Task: estimate the GGA-PBEsol result for Ba2InPO6 (Fm-3m).
Answer: volume 12.2 A^3/atom

Q: What does DFT-LDA give for MgBeGe₂P₄ (I4̄) (under biaxial strain of -2% in the (110) plane)?
A: The computed VBM–CBM gap is 0.88 eV.

Q: What does GGA-PBEsol give for Ti₅Mo (P1̄)?
A: The min. optical phonon freq. at Γ (imag. as negative) is 121.8 cm^-1.

Task: estimate the TPSS result for RbIn₂TlSe₄ (P6̄m2) (under biaxial strain of +1% in the (101̄0) plane).
Answer: computed E_g^dir 1.171 eV

Task: estimate the SevenNet-0 (machine-learned potential) result for Ga2Al2P3Bi (P3m1).
Answer: compression modulus 62 GPa

Q: What does HSE give for K₂LaYO₄ (P2/m) (shear strain of +3.38% between the [010] and [001] directions)?
A: The computed VBM–CBM gap is 5.08 eV.

Task: estimate the r2SCAN+SOC result for SrAgAl6 (P4/mmm).
Answer: volume 20.7 A^3/atom

Task: estimate the HSE result for CsRb₂ReO₄ (I4̄) (remark: without LO-TO splitting).
Answer: highest optical phonon frequency at Γ 875 cm^-1